Calculated properties

PdSe2 in Pa-3, (100) surface, 6.3 Å film | r2SCAN meta-GGA | electron affinity: 5.21 eV; vs experiment: PdSe2 (Pbca): electron affinity = 4.35 eV (nanostructure, 10.5 nm thick nanosheet)
silicon disulfide in P4_2/nmc, sheet, 4L | RPBE+D3 | electron affinity: 3.98 eV